| crystal | space group | case | theory | remark | result |
|---|---|---|---|---|---|
| GaSb | F-43m | Zn on Ga's site at the Ga core of the 90° Shockley partial, Burgers vector 1/6⟨112⟩, line along ⟨110⟩, glide plane (111), core structure: glide set, with the double-period reconstruction, one defect per 17.3 Å of line | dielectric-dependent r2SCAN hybrid on r2SCAN geometries | the same calculation in r2SCAN missed its lab check in Si; only the best place tried, as it's hardly bound or is repelled; includes the potential of a charged line, which depends on the cell; an electronic state is unsure | binding energy to the dislocation (positive if they attract, charge -1) -0.05 eV |
| MoN | Pnma | Cd on N's site | r2SCAN meta-GGA | not checked against measurements; the perfect host can distort, which makes this less sure | solution energy (against bulk Cd and N2) 9.11 eV |
| cubic GaAs | - | Cr-on-Ga substitution (CrGa), charge -1, spin 2, about Cs symmetry, nucleus: As with 3 Ga at 2.41 to 2.43 Å and 1 Cr at 2.51 Å, 2.51 Å from the atom with the most spin | r2SCAN on HSE06 geometries | the isotropic part lacks core polarization; in a test radical the isotropic part was over 25% off the all-electron value | isotropic ⁷⁵As hyperfine coupling a -11.4 MHz; axial ⁷⁵As hyperfine coupling b (A∥ = a + 2b) -2.73 MHz |
| Ge vacancy near the SiO2/strained Si0.5Ge0.5(001) interface (in-plane lattice parameter of Si) | - | distance into Si0.5Ge0.5 from interface 1: 6.4 Å, first coordination shell of 2 Ge and 2 Si | HISS | one site in one model; one charge is only metastable; the defect moves or rebonds away from this site; the same calculation in HSE06 missed its lab check | transition level above valence band of Si0.5Ge0.5 (-3/-4) 1.55 eV |
| amorphous In-Ga-Zn-O (In:Ga:Zn = 1:3:2) | - | Ga atom (bonded to 5 O at 1.83 to 2.21 Å), quenched sample no. 6, free of defects | LAK on r2SCAN geometries | such values missed their lab check; a learned potential made the glass | quadrupole coupling C_Q of ⁷¹Ga 11.5 MHz |
| amorphous ZrF4 | - | reaction Zr(C2H5)3* + F* + Zn(C2H5)2(g) → Zr(C2H5)4* + ZnF(C2H5)(g) at a top Zr atom (originally bonded to 6 F), 1.39 nm² cell | HSE06-D3(BJ)//r2SCAN+rVV10 | not checked against measurements; one site of one small amorphous model | reaction energy of the ligand's uptake 1.70 eV |
| OH adsorbed on Mo(110) precovered with 2.3 acac per nm² | - | 1.75 nm² cell, acac: acetylacetonate | r2SCAN+rVV10//rev-vdW-DF2 | the same calculation in rev-vdW-DF2 missed its lab check on clean surfaces; the layer rearranges into a lower form than its reference | formation energy (against H2O(g) and H2(g)) -1.36 eV |
| Ru in place of one Si atom 3.3 Å below the Ni/Si-terminated NiSi(010) surface | - | axes b < a < c | RPBE on rescaled rev-vdW-DF2 geometries | the same calculation in rev-vdW-DF2 missed its lab check on pure metals | substitution energy (Ru taken from solid Ru, Si returned to solid Si) 1.45 eV; segregation energy (from the like site 5.0 Å deep, negative if this site is favored) -1.11 eV |
| amorphous In-Ga-Zn oxide (In:Ga:Zn = 2:3:1) | - | H atom (of a hydroxyl; nearest O at 0.978 and 1.96 Å; its O has Ga at 2.03 Å (which has 5 O), Ga at 2.05 Å (6 O), Ga at 2.28 Å (6 O)) at interstitial H (charge +1; as a hydroxyl; nearest metals Ga at 2.4 Å, Ga at 2.5 Å, In at 2.7 Å, Ga at 2.9 Å and Ga at 3.0 Å) | HSE06 on r2SCAN geometries | such values missed their lab check, which had only other elements; a learned potential made the glass | quadrupole coupling C_Q of ²H 0.255 MHz; field-gradient asymmetry η 0.09 |
| wurtzite AlN | P63mc, no. 186 | Y–vacancy complex (YAl–VN), charge +3, atom: N with 3 Al at 1.87 to 1.88 Å and 1 Y at 2.14 Å, 2.1 Å from the defect | r2SCAN ΔSCF | such values missed their lab check | core-level N 1s binding-energy shift (relative to the perfect crystal) 0.82 eV; initial-state part of the N 1s shift (relative to the perfect crystal) 1.04 eV; final-state (screening) part of the N 1s shift (relative to the perfect crystal) -0.22 eV |
| wet chemical oxidation of the Si-Si bond in silicon (cluster model Si(OH)3-Si(SiH3)3) by aqueous HO2⁻ | - | reactants plus 3 explicit H2O, etchant conc. 1 M, multistep oxidative route | ωB97M-V/SMD//B3LYP-D4 | this method missed its lab check | Gibbs energy of the reactant complex relative to the separated reactants (25 °C) -22.8 kJ/mol; Gibbs energy of the first transition state relative to the separated reactants (Si-O forms and H transfer, 25 °C) 17.8 kJ/mol; Gibbs energy of the intermediate relative to the separated reactants (adduct, 25 °C) -5.0 kJ/mol; Gibbs energy of the second transition state relative to the separated reactants (Si-O forms, Si-Si breaks, O-O breaks and H transfer, 25 °C) 10.9 kJ/mol; Gibbs energy of the product complex relative to the separated reactants (25 °C) -522.8 kJ/mol |
| α-Al2O3 | R-3c, no. 167 | F interstitial (F_i), q = +1 | HSE06 hybrid DFT | - | distance from F to Al (the nearest Al) 1.80 Å; stretching force constant between F and Al (the nearest Al) 7.5 eV/Å²; distance from F to Al (the 2nd nearest Al) 1.90 Å; stretching force constant between F and Al (the 2nd nearest Al) 2.6 eV/Å²; distance from F to O (the nearest O) 2.09 Å; stretching force constant between F and O (the nearest O) 7.3 eV/Å² |
| the reaction Ir(C2H4)2(Cp)* → Ir(cyclo[CCHCHCHCH])(C2H4)2* + H* on Ir(111) precovered with 5.6 CO per nm² | - | 1.61 nm² cell | rev-vdW-DF2 | this method missed its lab check on clean surfaces' barriers | activation barrier from the adsorbed reactant 0.41 eV |
| alpha-Ge | - | substitutional Na atom (NaGe), -3 charge state, Na relaxes to an interstitial-like position next to the vacated site | r2SCAN meta-GGA | rough, as an atom is too loosely held to be harmonic | stretching force constant between Na and Ge (the nearest Ge among the neighbors of Na and of its starting site) 2.7 eV/Å²; stretching force constant between Na and Ge (the 2nd to 3rd nearest Ge among the neighbors of Na and of its starting site) 2.5 eV/Å²; stretching force constant between Na and Ge (the 4th nearest Ge among the neighbors of Na and of its starting site) 2.4 eV/Å²; stretching force constant between Na and Ge (the 5th nearest Ge among the neighbors of Na and of its starting site) 0.7 eV/Å²; stretching force constant between Na and Ge (the 6th to 7th nearest Ge among the neighbors of Na and of its starting site) 0.6 eV/Å² |
| bare (001) surface of monoclinic HfO2 | - | surface Hf atom (bonded to 5 O, and to F and Xe of the adsorbate; 1.0 Å below the adsorbate-free surface's top heavy atom) beside reacted XeF2 (split into Xe (on Hf) and 2 × F (on Hf)), adsorbed at a surface density of 0.95 × 10¹⁴ per cm² | PBEsol ΔSCF on r2SCAN+rVV10 geometries | its lab check passed, but had no case like this; the surface is metastable, as it has a lower form; its calibration, in a metal, may not carry over; other products may be lower; less sure for a transition metal in a compound | core-level Hf 4f7/2 binding energy (from the vacuum level of the adsorbate-free surface, calibrated to one measured line) 21.99 eV |
| CH2C(C)O(ads) on RuAl(110) with Al/Ru termination | - | - | rev-vdW-DF2 | - | shortest bond from adsorbate C to surface Ru 1.90 Å; shortest bond from adsorbate C to surface Al 2.25 Å; shortest bond from adsorbate O to surface Al 1.86 Å; longest C-C bond length within the adsorbate 1.45 Å; C-H bond length within the adsorbate 1.09 Å; C-O bond length within the adsorbate 1.35 Å |